{"compound": "zinc oxide (ZnO)", "system": "defect pair of a Sn-on-Zn substitution and an Ag-on-Zn substitution, charge +2, spin 1/2, about C1 symmetry, nucleus: Zn with 4 O at 1.96 to 1.98 Å, 3.47 Å from the atom with the most spin", "method": "HSE06", "remark": "the isotropic part lacks core polarization", "isotropic hyperfine coupling constant of ⁶⁷Zn [MHz]": -5.86, "axial component (A∥ − A_iso)/2 of the ⁶⁷Zn hyperfine tensor [MHz]": -0.85}
{"compound": "alpha-alumina", "system": "defect pair of a Zn-on-Al substitution and a Mg-on-Al substitution, charge 0, spin 1, about C1 symmetry, nucleus: Zn with 6 O at 1.92 to 2.24 Å, part of the defect, 2.24 Å from the atom with the most spin", "method": "PBEsol on HSE06 geometries", "remark": "the isotropic part lacks core polarization", "isotropic hyperfine coupling constant of ⁶⁷Zn [MHz]": -25.1, "axial component (A∥ − A_iso)/2 of the ⁶⁷Zn hyperfine tensor [MHz]": -3.09}
{"compound": "monoclinic IGZO (InGaZnO4)", "space_group": "P2/m", "system": "W-on-In substitution, Ga and Zn ordered in rows, charge +1, spin 1, on the In site with 6 O at a mean 2.19 Å, about C2h symmetry, nucleus: Zn with 4 O at 1.96 to 2.04 Å, 3.55 Å from the atom with the most spin, mean of 4 alike", "method": "r2SCAN on HSE06 geometries", "remark": "sensitive to the k-mesh; the isotropic part lacks core polarization", "isotropic hyperfine coupling constant of ⁶⁷Zn [MHz]": 3.25, "axial component (A∥ − A_iso)/2 of the ⁶⁷Zn hyperfine tensor [MHz]": 0.17}